Simulation summary

rhombohedral scandium aluminate (11$\bar{2}$0) surface in R3c, no. 161, d$_{slab}$ = 7.7 Å | DFT (LDA) (remark: doubtful: it includes the strain energy of another functional's geometry) | specific surface energy: 2.0 J/m2
spinel Cr$_{2}$CuSe$_{4}$, neutral N interstitial defect, 28-atom host supercell | DFT-PBEsol | near-Fermi-level density of states (DOS, window half-width ≈ 0.4 eV): 0.289 states/eV per atom | spin polarization near the Fermi level: 67.64 % | total magnetic moment per cell: 19.2 μ_B | largest local spin magnetic moment μ$_{spin}$: 3.061 μ_B
trigonal ordered Ge$_{0.75}$Sn$_{0.25}$ (10$\bar{1}$0) surface in P$\bar{3}$m1, no. 164, H-capped slab of thickness 14.4 Å | DFT-r2SCAN (remark: doubtful: it includes the strain energy of another functional's geometry) | excess energy per unit surface area vs. the bulk and free H$_{2}$ molecules: 0.304 J/m2
orthorhombic ordered Ta$_{0.5}$Nb$_{0.5}$As$_{0.5}$P$_{0.5}$ (100) surface in Imm2, no. 44, d$_{slab}$ = 10.1 Å | DFT-PBEsol | ⟨d$_{NN}$⟩: 2.488 Å | geometric slab thickness excluding atomic radii: 8.723 Å | minimum distance between any two atoms: 2.364 Å